Computed values

r²SCAN with a full core hole run on amorphous Ga-Zn-O with Ga:Zn = 1:1, O atom (neighbours Ga at 1.84 Å (which has 4 O), Ga at 1.85 Å (4 O), Zn at 1.93 Å (4 O); 3.76 Å from the defect) at an O vacancy (charge +2; the missing O was bonded to 2 Ga and 1 Zn; nearest metals Ga at 1.9 Å, Zn at 2.0 Å, Ga at 2.7 Å, Ga at 3.3 Å and Zn at 3.4 Å), 1 eV broadening applied, energy calibrant: measured ZnO peak (remark: such values missed their lab check; a learned potential made the glass) finished: onset of the O K-edge absorption (where the cross-section reaches 0.25 Mb) = 533.01 eV, centroid of the O K-edge absorption (over 528 to 548 eV) = 538.66 eV, peak energy of the O K-edge absorption (1st of 3 peaks) = 536.8 eV, peak energy of the O K-edge absorption (2nd of 3 peaks) = 543.0 eV, peak energy of the O K-edge absorption (3rd of 3 peaks) = 545.2 eV
r²SCAN with a full core hole run on amorphous In-Zn oxide (In:Zn = 1:3), O atom (neighbours Zn at 1.92 Å (which has 4 O), Zn at 1.94 Å (4 O), Zn at 1.96 Å (4 O), Zn at 2.25 Å (5 O)), defect-free, quenched sample 5, rearranged to a lower form, 1 eV broadening, energy scale calibrated to ZnO's measured peak (remark: such values missed their lab check; a learned potential made the glass) finished: onset of the O K-edge absorption (where the cross-section reaches 0.25 Mb) = 531.90 eV, centroid of the O K-edge absorption (over 528 to 548 eV) = 538.73 eV, peak energy of the O K-edge absorption (1st of 2 peaks) = 534.6 eV, peak energy of the O K-edge absorption (2nd of 2 peaks) = 541.9 eV
LAK with a full core hole on r²SCAN geometries run on amorphous Ga-Zn-O with Ga:Zn = 1:2, O atom (neighbours Ga at 1.89 Å (which has 4 O), Ga at 1.92 Å (4 O), Zn at 2.04 Å (4 O), Zn at 2.06 Å (4 O)), non-defective cell, melt-quench realization 3, spectrum broadened by 1 eV, photon energies calibrated using the experimental ZnO peak (remark: such values missed their lab check; a learned potential made the glass) finished: onset of the O K-edge absorption (where the cross-section reaches 0.25 Mb) = 533.09 eV, centroid of the O K-edge absorption (over 528 to 548 eV) = 538.65 eV, peak energy of the O K-edge absorption (the only peak) = 536.0 eV
r²SCAN with a full core hole run on amorphous In-Ga-O with In:Ga = 1:2, O atom (neighbours Ga at 1.82 Å (which has 4 O), Ga at 1.87 Å (4 O), In at 2.14 Å (5 O)), non-defective cell, melt-quench realization 7, spectrum broadened by 1 eV, photon energies calibrated using the experimental ZnO peak (remark: such values missed their lab check; a learned potential made the glass) finished: onset of the O K-edge absorption (where the cross-section reaches 0.25 Mb) = 532.61 eV, centroid of the O K-edge absorption (over 528 to 548 eV) = 538.68 eV, peak energy of the O K-edge absorption (1st of 4 peaks) = 534.2 eV, peak energy of the O K-edge absorption (2nd of 4 peaks) = 536.8 eV, peak energy of the O K-edge absorption (3rd of 4 peaks) = 538.2 eV, peak energy of the O K-edge absorption (4th of 4 peaks) = 540.2 eV